Simulation summary

Compound  Space group  Case  Theory  Calculated widest gap near the Fermi level [eV]  Calculated gap between filled and empty levels [eV]
NiRhF6  R-3  neutral Rh vacancy, 32-atom cell  r2SCAN  0.531  0.000